monoclinic Cu₃S₂Tl [No. 12] by DFT-r2SCAN => volume per atom 18.0 Å^3/atom